Computed values

Hydrogen at an interstitial site in AlAs (aluminum arsenide) (total spin moment of 1 μB in the 0 charge state and 0 μB in the -1 charge state) was studied in DD-r2SCAN + one-dimensional multiphonon theory with HSE06 coupling (remark: one charge is never the lowest (negative U); from an extrapolated curve; such values missed their lab check badly, and real capture can be far faster), where its direct nonradiative multiphonon electron capture cross section at T = 300 K, initial charge state 0 equals 1e-16 cm².